TaWO5 in P21/c was studied in r²SCAN+U, where its site magnetic moment (max.) equals 0.38 μ_B and its Js equals 0.00 T.
monoclinic TiNb3PS5 in P2_1 was studied in r2SCAN, where its cell volume per atom equals 18 A^3/atom.